{"compound": "L10 NiPt", "space_group": "P4/mmm", "system": "Mo_{Pt}, 1 in 16", "method": "r²SCAN", "lattice constant a [Å]": 2.704, "lattice constant c [Å]": 3.573, "mean distance from the doped site to its 12 nearest neighbours [Å]": 2.614, "change in volume per atom [%]": -0.419}
{"compound": "Au2AsPO8", "space_group": "P-4", "method": "HSE06", "density [g/cm³]": 6.534, "mean distance to the nearest neighbour [Å]": 1.680, "lattice constant a [Å]": 5.977, "lattice constant c [Å]": 4.466, "mean distance from As to its 4 nearest neighbours [Å]": 1.698, "mean distance from P to its 4 nearest neighbours [Å]": 1.544}
{"compound": "Li2TaO3", "space_group": "C2/m", "method": "PBEsol", "computed smallest direct gap [eV]": 0.794}
{"compound": "ZrSn3S8", "space_group": "P3m1", "method": "PET-MAD-S 1.6+D3(BJ) (machine-learned potential)", "shear modulus (Hill average) [GPa]": 21.68, "Young's modulus (Hill average) [GPa]": 54.65, "elastic constant C11 [GPa]": 131.3, "elastic constant C12 [GPa]": 39.62, "elastic constant C13 [GPa]": 12.02, "elastic constant C33 [GPa]": 34.02}
{"compound": "WNi2Cu", "space_group": "P4/mmm", "system": "(110) face, 7.5 Å film", "method": "MS0", "computed band gap [eV]": 0.00}
{"compound": "Nb4WGe3", "space_group": "I4/mcm", "method": "PBEsol+DMFT", "largest lasting moment of a d shell in the paramagnet [μB]": 0.051, "largest instantaneous moment of a d shell [μB]": 1.725, "mass enhancement of the quasiparticles": 1.080}
{"compound": "Li2CN2", "space_group": "I4/mmm", "system": "(100) surface, 7.3 Å film", "method": "PET-OMAD-S (machine-learned potential)", "surface energy [J/m²]": 0.39}
{"compound": "Al2GeS", "space_group": "I-42d", "method": "rSCAN", "hole mass (harmonic mean over directions) [m_e]": 0.550}
{"compound": "ZrNb2N", "space_group": "P4/nmm", "system": "(100) face, 8.2 Å film", "method": "HSE06", "work function [eV]": 3.24}
{"compound": "Zr5Ru", "space_group": "C2/m", "system": "(100) face, 20.5 Å film", "method": "r²SCAN", "work function [eV]": 3.41}
{"compound": "CsI4", "space_group": "P21/c", "system": "(001) face, 15.3 Å film", "method": "PBEsol", "surface energy [J/m²]": 0.07}
{"compound": "Ta3TiMo5", "space_group": "Cm", "method": "r²SCAN", "volume [Å³ per atom]": 16.4}
{"compound": "RuCo2", "space_group": "Immm", "method": "PBEsol+DMFT", "largest lasting moment of a d shell in the paramagnet [μB]": 0.325, "largest instantaneous moment of a d shell [μB]": 1.559, "mass enhancement of the quasiparticles": 1.567}
{"compound": "Y6Ni2LiCu3Al6", "space_group": "P-6", "method": "PBEsol", "formation energy [eV per atom]": -0.47}
{"compound": "YSc2Cu", "space_group": "Cmcm", "system": "Cu_{Sc}[0], 32-atom cell", "method": "r²SCAN", "density of states within about 0.4 eV of the Fermi level [states/eV per atom]": 1.006}
{"compound": "TaAu2Cu", "space_group": "P4/mmm", "system": "(110) face, 8.2 Å film", "method": "r2SCAN+SOC", "density of states within about 0.2 eV of the Fermi level [states/eV per atom]": 0.637}
{"compound": "In3Ga3SeTe5", "space_group": "Cm", "system": "sheet, 2 layers", "method": "mBEEF", "remark": "doubtful", "electron affinity [eV]": 3.85}
{"compound": "Ba2SrCaTi4O12", "space_group": "I4mm", "method": "r²SCAN", "remark": "doubtful", "electron effective mass [electron masses]": 0.65}
{"compound": "Mg2CdZn2Te5", "space_group": "I-4m2", "system": "(100) face, 6.7 Å film", "method": "AM05", "remark": "doubtful: it includes the strain energy of another functional's geometry", "surface energy [J/m²]": 0.34}
{"compound": "Ga2Al2NP3", "space_group": "Cm", "system": "(010) face, 9.1 Å film", "method": "r²SCAN", "remark": "doubtful: the cell isn't fully relaxed", "electron affinity [eV]": 4.20}
{"compound": "Mo5Ag", "space_group": "C2/m", "system": "V_{Mo}[0] (site 2 of 3), 36-atom cell", "method": "r²SCAN", "remark": "doubtful: the result may have an error that comes from the set-up or the analysis", "mean outward shift of the defect site's first shell of neighbours [Å]": 0.007}
{"compound": "fcc Fe", "space_group": "Fm-3m", "system": "Zn substituting for Fe, 1 in 27", "method": "LDA", "density of states within about 0.4 eV of the Fermi level [states/eV per atom]": 1.730, "spin polarisation near the Fermi level [%]": -11.35, "net spin moment of the cell [μB]": 60.46, "largest spin moment on one atom [μB]": 2.357}
{"compound": "Zr2AgIn", "space_group": "P4/mmm", "system": "(110) surface, 6.6 Å film", "method": "HISS", "remark": "doubtful: it includes the strain energy of another functional's geometry", "surface energy [J/m²]": 1.50}
{"compound": "Pd2Te3", "space_group": "P-3m1", "method": "MACE-MPA-0 (machine-learned potential)", "volume [Å³ per atom]": 24.2}
{"compound": "Hf3Zr2S9Te", "system": "N_{S} (site 3 of 9) in a sheet, 1 in 18", "method": "PBEsol", "remark": "doubtful", "work function [eV]": 6.01}
{"compound": "BeZn3Se4", "space_group": "R3m", "system": "(11-20) face, 9.7 Å film", "method": "HISS", "computed band gap [eV]": 3.52}
{"compound": "La4RhPtTe2", "space_group": "P2/m", "method": "HISS", "density of states within about 0.4 eV of the Fermi level [states/eV per atom]": 0.503}
{"compound": "Mo2GaC MAX phase", "space_group": "P63/mmc", "system": "Co_{Mo}, 1 in 16", "method": "MACE-MPA-0 (machine-learned potential)", "substitution energy [eV]": 0.60}
{"compound": "BaPt2Ga2", "system": "(100) thin film, about 9 Å thick, with Al for the outermost Ga", "method": "HSE06", "computed band gap [eV]": 0.00}
{"compound": "Ge3SSeTe", "space_group": "Cm", "system": "(010) face, 5.9 Å film", "method": "LDA", "ionization energy [eV]": 4.91}
{"compound": "CaPtSi", "space_group": "P213", "method": "PBEsol", "bulk modulus [GPa]": 90}
{"compound": "Sr2ScBiO6", "space_group": "R-3", "method": "PBEsol", "highest zone-centre vibration of the computed cell [cm⁻¹]": 694.4}